Calculated properties

TaMnCrS₆ [Cm]; optB86b-vdW (remark: doubtful: it includes the strain energy of another functional's geometry); ΔEf -0.89 eV atom⁻¹
Ti3NiRh2 [P4/mmm]; LDA (remark: doubtful: it includes the strain energy of another functional's geometry); ΔEf -0.61 eV atom⁻¹
NbNi₅ [Cmmm]; optB86b-vdW; ΔEf -0.21 eV atom⁻¹
ScSbTi₄O₁₁ [Cm]; GGA-PBEsol; ΔEf -2.86 eV atom⁻¹
PdAu₂Sn₄ [R3̄m]; SevenNet-0 (machine-learned potential) (remark: doubtful: it relaxed to a cell whose proportions differ from the given one's by over 8%); ΔEf -0.28 eV atom⁻¹
Sc₄TiVCo₆ [C2/m]; GGA-PBEsol; ΔEf -0.31 eV atom⁻¹
Mg₄PtAgGe₂ [P6̄m2]; BEEF-vdW; ΔEf -0.22 eV atom⁻¹
TiRhP [F4̄3m]; r²SCAN; ΔEf -1.10 eV atom⁻¹
double perovskite Sr₂ZnMoO₆ [I4/m]; r²SCAN; ΔEf -2.59 eV atom⁻¹
Cu₂HgSiS₄ [I4̄2m]; LDA (remark: doubtful: it includes the strain energy of another functional's geometry); ΔEf -0.51 eV atom⁻¹
Ga₃TeSe₂ [Cm]; LDA (remark: doubtful: it includes the strain energy of another functional's geometry); ΔEf -0.45 eV atom⁻¹
VW3CN3 [P-6m2]; r²SCAN; ΔEf -0.56 eV atom⁻¹